Simulation summary

Formula	System	Method	Remark	Result
low-density a-InGaZnO4 model with ρ = 5.53 g·cm⁻³	O atom (bonded to 1 In, 2 Ga and 1 Zn; to 1 In and 2 Ga without the defect; 3.38 Å from the defect) at an O vacancy holding two H (charge +2; as one H on metal and a hydroxyl; the missing O was bonded to 1 Ga and 2 Zn; nearest metals Ga at 2.1 Å, Zn at 2.2 Å, Zn at 2.5 Å, Zn at 3.3 Å and Ga at 3.9 Å)	HSE06 on r²SCAN geometries	such values missed their lab check; a learned potential made the glass	quadrupole coupling C_Q of ¹⁷O -2.75 MHz
amorphous In-Ga-Zn oxide (In:Ga:Zn = 1:1:4)	O atom (bonded to 1 Ga and 3 Zn at 1.86 to 2.09 Å), defect-free, quenched sample 1	r2SCAN	such values missed their lab check; a learned potential made the glass	quadrupole coupling C_Q of ¹⁷O 2.16 MHz; field-gradient asymmetry η 0.75
amorphous In-Ga-Zn-O (In:Ga:Zn = 1:3:2)	O atom (bonded to 2 In and 2 Ga at 1.86 to 2.19 Å), quenched sample no. 2, free of defects	r2SCAN	such values missed their lab check; a learned potential made the glass	quadrupole coupling C_Q of ¹⁷O -0.99 MHz; field-gradient asymmetry η 0.71